ordered Ga0.4Al0.6Sb (C2), (100)-oriented surface, t_film = 9.7 Å | PBEsol | surface energy 0.81 J/m²
Pd5Cu2 (C2/m), (100)-oriented surface, t_film = 10.9 Å | MEAM (force field) | surface energy 1.34 J/m²
CrSi2-type tantalum digermanide, (0001)-oriented surface, t_film = 6.7 Å | PBE (remark: doubtful: it includes the strain energy of another functional's geometry) | surface energy 1.77 J/m²
ordered Sr0.5Ca0.5Br2 (R-3m), (11-20)-oriented surface, t_film = 5.2 Å | LDA | surface energy 0.31 J/m²
GaTaO4 (I41/amd), (110) surface, 9.1 Å film | PW91 (remark: doubtful: it includes the strain energy of another functional's geometry) | surface energy 0.58 J/m²
hcp Ag (P63/mmc), (10-10) surface, 14.9 Å film | PBEsol | surface energy 1.00 J/m² [experimental value: Ag (Fm-3m): mean surface energy 1.12 J/m² (solid at melting point)]
LaCu2InO4 (C2/m), (010)-oriented surface, t_film = 5.5 Å | r²SCAN | surface energy 0.81 J/m²
B1 aluminum nitride, (110)-oriented surface, t_film = 7.2 Å | PBEsol | surface energy 3.53 J/m²
GaAl2As3 (Imm2), (100)-oriented surface, t_film = 8.0 Å | PBEsol | surface energy 0.76 J/m²
zirconium diphosphide (ZrP2) (Pnma), (010)-oriented surface, t_film = 7.0 Å | r2SCAN+rVV10 (remark: doubtful: it includes the strain energy of another functional's geometry) | surface energy 1.65 J/m²
CoNiSi4 (R-3m), (11-20) surface, 5.7 Å film | WC (remark: doubtful: it includes the strain energy of another functional's geometry) | surface energy 1.89 J/m²
TiMoSi2 (Pmn21), (100) surface, 7.9 Å film | PBE | surface energy 1.92 J/m²
caesium dichloroiodide (CsICl2) (R-3m), (11-20)-oriented surface, t_film = 6.0 Å | PBE+D3(BJ) (remark: doubtful: it includes the strain energy of another functional's geometry) | surface energy 0.16 J/m²
ferrite (iron), (110)-oriented surface, t_film = 8.0 Å | PBE | surface energy 2.43 J/m² [experimental value: Fe (Im-3m): mean surface energy 2.1 J/m² (generally measured just below the melting point)]
CdCuSe2 (R3m), (11-20)-oriented surface, t_film = 8.0 Å | PBEsol | surface energy 0.36 J/m²
LiBC5 (Amm2), (010)-oriented surface, t_film = 15.3 Å | PBEsol+D3(BJ) (remark: doubtful: it includes the strain energy of another functional's geometry) | surface energy 3.84 J/m²